LDA gives Cu2IrOsO6 (space group R-3) (remark: doubtful: it includes the strain energy of another functional's geometry) a mixing energy relative to CuOsO₃ and CuIrO₃ in the R3̄c structure of -13.24 meV/atom.